Computed values

SiO2(101) (α-cristobalite, 4.9 single silanols/nm²), band of the Si-O stretch of OH bonded to Si (mixed with the motion of the slab's own bonds; bend of OH bonded to Si; the lower in wavenumber of 2 such; 2 modes per cell) at the reacting site after the step O-Hf(C5H5)2Cl* + H2O → O-Hf(C5H5)2(OH)* + HCl (earlier: HfCp2Cl2 binds at O-H and loses Cl as HCl), 1.6 nm² surface cell by GGA-PBEsol (remark: such values missed their lab check in r2SCAN+rVV10; another conformer than in r2SCAN+rVV10; the product may have lower forms) -> harmonic wavenumber (intensity-weighted mean) 889 cm-1
otherwise H-terminated Si(110), loss peak (mostly the Si-H stretch of SiH bonded to three Si) in the infrared difference spectrum (after less before, reacting groups only, field normal to the surface, 20 cm-1 line width) of the step Cl* + H* → HCl(g) (at two top atoms that face each other across a trough (Ge-Cl and Ge-H)), 1.3 nm² surface cell by r2SCAN+rVV10 (remark: the product may have lower forms) -> harmonic wavenumber 2180 cm-1